DFT results

When a knocked-on fluorine atom in aluminum fluoride (AlF3) (α-AlF3 structure, struck atom bonded to 2 Al, 176-atom cell, T = 0 K, recoil about 3° from the reverse of one bond vector, 29° off the nearest bond vector, 57° to the c axis, passing 0.8 Å from the F atom 5.0 Å ahead) is calculated with r2SCAN molecular dynamics, the max. PKA displacement (E_PKA = 35.7 eV) is 3.63 Å, the max. PKA displacement (E_PKA = 39.1 eV) is 3.87 Å and the max. PKA displacement (E_PKA = 42.8 eV) is 3.99 Å.